{"compound": "ordered Cd0.25Zn0.75Se", "space_group": "P-4m2, no. 115", "method": "r²SCAN+rVV10", "Cd c-axis RMS displacement at 298 K [Å]": 0.124, "298 K rms displacement ⟨u_⊥c²⟩^(1/2) of cadmium atoms [Å]": 0.135, "Zn c-axis RMS displacement at 298 K [Å]": 0.117, "298 K rms displacement ⟨u_⊥c²⟩^(1/2) of zinc atoms [Å]": 0.116, "Se c-axis RMS displacement at 298 K [Å]": 0.103, "298 K rms displacement ⟨u_⊥c²⟩^(1/2) of selenium atoms [Å]": 0.103}
{"compound": "stillwellite-type LaSiBO5", "space_group": "P3_1, no. 144", "method": "DFT (r2SCAN)", "O c-axis RMS displacement at 298 K [Å]": 0.079, "298 K rms displacement ⟨u_⊥c²⟩^(1/2) of oxygen atoms [Å]": 0.087}
{"compound": "NiTi2S4", "space_group": "C2/m, no. 12", "method": "DFT (r2SCAN)", "root-mean-square displacement of sulfur atoms along a at 298 K [Å]": 0.075, "S rms displacement from equilibrium along b, ⟨u_b²⟩^(1/2), at 298 K [Å]": 0.074, "S c-axis RMS displacement at 298 K [Å]": 0.073}
{"compound": "GdCoGa2", "space_group": "Cmmm", "method": "DFT (r2SCAN)", "root-mean-square displacement of gadolinium atoms along a at 298 K [Å]": 0.091, "Gd rms displacement from equilibrium along b, ⟨u_b²⟩^(1/2), at 298 K [Å]": 0.085, "Gd c-axis RMS displacement at 298 K [Å]": 0.092, "root-mean-square displacement of cobalt atoms along a at 298 K [Å]": 0.087, "Co rms displacement from equilibrium along b, ⟨u_b²⟩^(1/2), at 298 K [Å]": 0.070, "Co c-axis RMS displacement at 298 K [Å]": 0.090}
{"compound": "CeY4N5", "space_group": "I4/m, no. 87", "method": "DFT (r2SCAN)", "Ce c-axis RMS displacement at 298 K [Å]": 0.057, "298 K rms displacement ⟨u_⊥c²⟩^(1/2) of cerium atoms [Å]": 0.057, "Y c-axis RMS displacement at 298 K [Å]": 0.060, "298 K rms displacement ⟨u_⊥c²⟩^(1/2) of yttrium atoms [Å]": 0.060, "N c-axis RMS displacement at 298 K [Å]": 0.073, "298 K rms displacement ⟨u_⊥c²⟩^(1/2) of nitrogen atoms [Å]": 0.073}
{"compound": "MnSO4", "space_group": "Cmcm", "method": "r²SCAN+U", "root-mean-square displacement of manganese atoms along a at 298 K [Å]": 0.106, "Mn rms displacement from equilibrium along b, ⟨u_b²⟩^(1/2), at 298 K [Å]": 0.094, "Mn c-axis RMS displacement at 298 K [Å]": 0.089, "root-mean-square displacement of sulfur atoms along a at 298 K [Å]": 0.071, "S rms displacement from equilibrium along b, ⟨u_b²⟩^(1/2), at 298 K [Å]": 0.079, "S c-axis RMS displacement at 298 K [Å]": 0.088}
{"compound": "LiScSe2", "space_group": "R-3m, no. 166", "method": "DFT (r2SCAN)", "Li c-axis RMS displacement at 298 K [Å]": 0.171, "298 K rms displacement ⟨u_⊥c²⟩^(1/2) of lithium atoms [Å]": 0.181, "Sc c-axis RMS displacement at 298 K [Å]": 0.104, "298 K rms displacement ⟨u_⊥c²⟩^(1/2) of scandium atoms [Å]": 0.088, "Se c-axis RMS displacement at 298 K [Å]": 0.092, "298 K rms displacement ⟨u_⊥c²⟩^(1/2) of selenium atoms [Å]": 0.088}
{"compound": "CaSnN2", "space_group": "R-3m, no. 166", "method": "DFT (r2SCAN)", "Ca c-axis RMS displacement at 298 K [Å]": 0.071, "298 K rms displacement ⟨u_⊥c²⟩^(1/2) of calcium atoms [Å]": 0.068, "Sn c-axis RMS displacement at 298 K [Å]": 0.059, "298 K rms displacement ⟨u_⊥c²⟩^(1/2) of tin atoms [Å]": 0.055, "N c-axis RMS displacement at 298 K [Å]": 0.067, "298 K rms displacement ⟨u_⊥c²⟩^(1/2) of nitrogen atoms [Å]": 0.066}
{"compound": "Sr2FeCrAsO3", "space_group": "P4/nmm, no. 129", "method": "DFT (r2SCAN)", "As c-axis RMS displacement at 298 K [Å]": 0.084, "298 K rms displacement ⟨u_⊥c²⟩^(1/2) of arsenic atoms [Å]": 0.076, "O c-axis RMS displacement at 298 K [Å]": 0.089, "298 K rms displacement ⟨u_⊥c²⟩^(1/2) of oxygen atoms [Å]": 0.086}
{"compound": "La(CN2)F", "space_group": "P2_1/m, no. 11", "method": "DFT (r2SCAN)", "root-mean-square displacement of lanthanum atoms along a at 298 K [Å]": 0.082, "La rms displacement from equilibrium along b, ⟨u_b²⟩^(1/2), at 298 K [Å]": 0.072, "La c-axis RMS displacement at 298 K [Å]": 0.075, "root-mean-square displacement of carbon atoms along a at 298 K [Å]": 0.081, "C rms displacement from equilibrium along b, ⟨u_b²⟩^(1/2), at 298 K [Å]": 0.096, "C c-axis RMS displacement at 298 K [Å]": 0.087}
{"compound": "Mg2FeSbO6", "space_group": "R3, no. 146", "method": "r²SCAN+U", "Mg c-axis RMS displacement at 298 K [Å]": 0.073, "298 K rms displacement ⟨u_⊥c²⟩^(1/2) of magnesium atoms [Å]": 0.068, "Fe c-axis RMS displacement at 298 K [Å]": 0.063, "298 K rms displacement ⟨u_⊥c²⟩^(1/2) of iron atoms [Å]": 0.061, "Sb c-axis RMS displacement at 298 K [Å]": 0.052, "298 K rms displacement ⟨u_⊥c²⟩^(1/2) of antimony atoms [Å]": 0.050}
{"compound": "Cr2TiTe4", "space_group": "C2/m, no. 12", "method": "r²SCAN+rVV10", "root-mean-square displacement of tellurium atoms along a at 298 K [Å]": 0.092, "Te rms displacement from equilibrium along b, ⟨u_b²⟩^(1/2), at 298 K [Å]": 0.086, "Te c-axis RMS displacement at 298 K [Å]": 0.086}
{"compound": "BaScSe2F", "space_group": "P4/mmm", "method": "DFT (r2SCAN)", "Ba c-axis RMS displacement at 298 K [Å]": 0.094, "298 K rms displacement ⟨u_⊥c²⟩^(1/2) of barium atoms [Å]": 0.123, "Sc c-axis RMS displacement at 298 K [Å]": 0.073, "298 K rms displacement ⟨u_⊥c²⟩^(1/2) of scandium atoms [Å]": 0.085, "Se c-axis RMS displacement at 298 K [Å]": 0.115, "298 K rms displacement ⟨u_⊥c²⟩^(1/2) of selenium atoms [Å]": 0.087}
{"compound": "Sr3Ga2N4", "space_group": "Pnna", "method": "DFT (r2SCAN)", "root-mean-square displacement of nitrogen atoms along a at 298 K [Å]": 0.094, "N rms displacement from equilibrium along b, ⟨u_b²⟩^(1/2), at 298 K [Å]": 0.081, "N c-axis RMS displacement at 298 K [Å]": 0.098}
{"compound": "CaRhIn", "space_group": "Pnma", "method": "DFT (r2SCAN)", "root-mean-square displacement of indium atoms along a at 298 K [Å]": 0.098, "In rms displacement from equilibrium along b, ⟨u_b²⟩^(1/2), at 298 K [Å]": 0.096, "In c-axis RMS displacement at 298 K [Å]": 0.094}
{"compound": "MgMnSe2", "space_group": "P-4m2, no. 115", "method": "r²SCAN+rVV10", "Mg c-axis RMS displacement at 298 K [Å]": 0.129, "298 K rms displacement ⟨u_⊥c²⟩^(1/2) of magnesium atoms [Å]": 0.127, "Mn c-axis RMS displacement at 298 K [Å]": 0.125, "298 K rms displacement ⟨u_⊥c²⟩^(1/2) of manganese atoms [Å]": 0.127, "Se c-axis RMS displacement at 298 K [Å]": 0.119, "298 K rms displacement ⟨u_⊥c²⟩^(1/2) of selenium atoms [Å]": 0.118}